* Pt2SnSb2Te in P21, no spin: r2SCAN density ρ 10.53 g cm⁻³, atomisation energy per atom 4.21 eV per atom, DOS at EF 0.02 per eV per atom
* Mn2Ga5 in P4/mbm: r2SCAN density ρ 7.32 g cm⁻³, energy relative to competing phases 18 meV/atom, atomisation energy per atom 3.10 eV per atom, DOS at EF 0.35 per eV per atom
* brucite (magnesium hydroxide): r²SCAN+rVV10 density ρ 2.47 g cm⁻³, energy relative to competing phases -21 meV/atom, atomisation energy per atom 4.35 eV per atom [measured: density = 2.39 g/cm³ (brucite, from specific gravity), cohesive energy = 2005.9 kJ/mol (298.15 K, atomisation enthalpy at 298 K)]
* CuBeGaSe3 in Cc: r²SCAN+rVV10 density ρ 5.27 g cm⁻³, energy relative to competing phases 25 meV/atom, atomisation energy per atom 3.86 eV per atom